formula & symmetry & system & theory & result \\
\hline
Ga2InAg3Se6(110) surface & I-4 & terminated by 3 Se over Ag3In2Ga, from the bulk band edges & HSE06 hybrid DFT & ionisation energy 6.00 eV \\
ordered Na0.5Li0.5BNH5 & P-1 & nitrogen vacancy, 2i site at (0.11, 0.76, 0.14) & HSE06 hybrid DFT & transition level (+/-) above E_v 3.55 eV; transition level (+/-) below E_c 2.02 eV \\